Simulation summary

Q: What does r²SCAN give for P substituting for Cu at the coincidence interface of Al-terminated θ-CuAl2(001) with TiN(001) (one solute atom per 0.72 nm², matched at 1:4 surface cells, rotated by 0°, TiN strained by 0.3% and 0.3%) (remark: not checked against measurements; an idealized interface, with no sites tried inside the TiN)?
A: The segregation energy at the TiN fracture surface relative to substitutional solute in bulk CuAl2 (negative if favourable) is 0.08 eV.

Q: What does r²SCAN give for S substituting for Cu at the coincidence interface of Al-terminated θ-CuAl2(001) with O-terminated α-quartz SiO2(0001) (Γ = 1/1.08 atoms/nm², 3:5 interface supercell, twisted by 15°, SiO2 lattice strained 3.5% and -0.4%) (remark: not checked against measurements; an idealized interface, with no sites tried inside the SiO2; the partner has distorted; the conductor would break within itself first; the fracture surfaces are metastable; the bare oxygen-rich face may have a lower form)?
A: The fracture-surface segregation energy of a substitutional solute relative to bulk CuAl2, solute on the CuAl2 side (negative if bound) is -2.15 eV.